DFT results

We ran HSE06 on a substitutional Mn impurity at the Fe site (Mn_Fe) in V2MoFe in Fm-3m (1 in 8) and found that its energy of substitution is 0.26 eV.
When a substitutional Cd impurity at the Al site (Cd_Al) in In4AlAs4Sb in I-4m2 (1 in 5) is calculated with r2SCAN, the energy of substitution is 0.97 eV.
We ran vdW-DF2 on a neutral Sn interstitial (Sn_i) in Sn2Ge5C in Pm (32-atom cell, from the pure elements) (remark: doubtful: it includes the strain energy of another functional's geometry) and found that its defect formation energy is 3.52 eV.
When the (110) surface of WIr2Al in P4/mmm (6.0 Å film) is calculated with SCAN+rVV10, the work function is 5.10 eV.
We ran r2SCAN on Hg4Sn2SiGeAs8 in Amm2 and found that its cell volume per atom is 26.7 A^3/atom.
We ran r2SCAN on the (100) facet of CaMg2Cu2 in I4/mmm (4.2 Å film) (remark: doubtful) and found that its near-Fermi-level density of states (DOS, window half-width ≈ 0.2 eV) is 0.405 states/eV per atom.
We ran PET-OMat-S (machine-learned potential) on a substitutional Na impurity at the Zn site (Na_Zn) in chalcopyrite ZnGeAs2 in I-42d (1 in 8) and found that its energy of substitution is 1.14 eV.
We ran PBEsol on the (110) surface of Ti4CO in I41md (9.9 Å film) and found that its work function is 3.33 eV.